First-principles data

| Crystal | Space group | Method | Result |
|---|---|---|---|
| Al2In2PAsSb2 | Amm2 | DFT-r2SCAN | average volume per atom 28.0 Å³/atom |
| MoWSe6 | P4mm | PET-OMAD-S (machine-learned potential) | lowest q = 0 optical phonon frequency ν$_{opt}$ (minus sign if imaginary) -68.25 1/cm |